HSEsol run on Rb2PdI6 in Fm-3m, (111) surface, 19.1 Å film finished: electron affinity = 5.4 eV
HISS+SOC run on ordered GaSe0.75S0.25 in #12, ultrathin sheet, 3 layers thick (remark: doubtful) finished: electron affinity = 3.6 eV
mTASK run on MgTiO3 in P-1, (100) surface, 10.0 Å film finished: electron affinity = 0.5 eV
r2SCAN run on GaHg2CsSe4(1 0 0) slab in #23, thickness t = 13.3 Å finished: electron affinity = 3.4 eV
LDA run on TlKI2(11-20) slab in #166, thickness t = 7.4 Å finished: electron affinity = 2.8 eV
WC run on AuCs2H5(1 0 0) slab in #107, thickness t = 6.2 Å finished: electron affinity = 1.2 eV
optB88-vdW run on Hf3S2SeTe3 in #157, ultrathin sheet, 1L (remark: doubtful) finished: electron affinity = 4.8 eV
HSEsol run on calcium nitride(11-20) slab in #164, thickness t = 11.5 Å finished: electron affinity = 1.8 eV
HSE06 run on ordered GeS0.25Se0.75, B_Ge (site 3 of 4) in a sheet, substituted fraction x = 1/16 finished: electron affinity = 3.5 eV
r2SCAN run on CuInS2 in Pnma, (100) surface, 19.2 Å film finished: electron affinity = 5.0 eV [expt.: CuInS2 (chalcopyrite, I-42d): electron affinity = 4.04 eV]
r2SCAN+rVV10 run on ordered WS1.5Te0.5, ultrathin sheet (remark: doubtful) finished: electron affinity = 4.3 eV
HSE06 run on rubidium difluoroiodate(1 0 0) slab in #29, thickness t = 12.7 Å finished: electron affinity = 1.4 eV
HISS+SOC run on NbAgCs2S4(0 1 0) slab in #70, thickness t = 10.6 Å finished: electron affinity = 2.8 eV
r2SCAN run on SrO, (10-11) film, about 15 Å thick finished: electron affinity = 2.5 eV
HSE06 run on CrLaS3(0 0 1) slab in #62, thickness t = 6.5 Å finished: electron affinity = 3.4 eV
r2SCAN run on cesium tetrafluoroborate(0 1 0) slab in #62, thickness t = 8.7 Å finished: electron affinity = 0.7 eV